Computed values

Ba3Ti2MnO9 [P6_3/mmc] / r²SCAN / magnetic moment 0.2 μB per atom
ordered Mg0.5Cd0.25Zn0.25Te [Cm] / vdW-DF-cx / electron effective mass 0.11 electron masses
CuFeCl3I [P1] / SevenNet-l3i5 (machine-learned potential) (remark: not the ground state) / bulk modulus 7 GPa
CoNi4Au3 [Cmmm] / EAM (force field) / shear modulus (Hill average) 38.73 GPa / Young's modulus (Hill average) 106.5 GPa / Poisson's ratio (Hill average) 0.374 / longitudinal speed of sound in a polycrystal 3.736 km/s / transverse speed of sound in a polycrystal 1.674 km/s / elastic Debye temperature 237.4 K
ordered Mg0.5Cd0.5S [P-4m2] / HSE06+BSE / refractive index at 589 nm with excitons 2.474
ordered NaMgAs0.5P0.5 [P-4m2] / vdW-DF-C09 (remark: doubtful: it includes the strain energy of another functional's geometry) / formation energy -0.6 eV per atom
ScAg2AsS4 [P2/m] / HSE06 / onset of strong absorption (10 per μm) 2.040 eV / reflectance at 589 nm 40.58 % / refractive index at 589 nm 4.423 / extinction coefficient at 589 nm 0.607 / refractive index at 193 nm 1.617 / extinction coefficient at 193 nm 2.045
ordered Hf0.25Zr0.25Ti0.5Te2 [P2/m], -1.5% uniaxial strain along [100] / r2SCAN+D3(BJ) / density of states within about 0.4 eV of the Fermi level 0.375 states/eV per atom / energy relative to the unstrained cell 1.681 meV/atom / uniaxial stress, positive in tension -1.265 GPa